DFT results

* rhombohedral InGaO3 (R3c): MACE-MPA-0+D3(BJ) (machine-learned potential) mixing energy relative to Ga2O3 and In2O3 in the R-3c structure 20.37 meV atom⁻¹